| crystal | space group | case | method | free-carrier plasma energy [eV] |
|---|---|---|---|---|
| Ti4CO5 | C2/m | - | r2SCAN, from the optical spectrum | 2.49 |
| Hf6O | R-3, no. 148 | - | r2SCAN, from the optical spectrum | 2.19 |
| Ca7Tl2AlO2 | Cmmm | - | r2SCAN, from the optical spectrum | 2.49 |
| η-carbide-type Zr4Pd2O | - | wavelength: 633, thickness: 10 | PBEsol, from the optical spectrum | 1.80 |
| Sc3PdGa3 | C2/m, no. 12 | - | r2SCAN, from the optical spectrum | 2.82 |
| MgPt7 | Fm-3m, no. 225 | - | r2SCAN, from the optical spectrum | 7.00 |
| ZrTi2N | P63/mmc, no. 194 | - | r2SCAN, from the optical spectrum | 3.44 |
| In3Se4 | R-3m, no. 166 | wavelength: 633, thickness: 10 | PBEsol, from the optical spectrum | 3.41 |
| Y3Cu2Al7 | R-3m, no. 166 | - | r2SCAN, from the optical spectrum | 3.82 |
| Ru2CuAl3 | Cmmm, no. 65 | - | r2SCAN, from the optical spectrum | 4.47 |
| CaCu2Ga2 | P4/nmm | - | r2SCAN, from the optical spectrum | 5.98 |
| HfCo2Si2 | I4/mmm, no. 139 | - | r2SCAN, from the optical spectrum | 4.52 |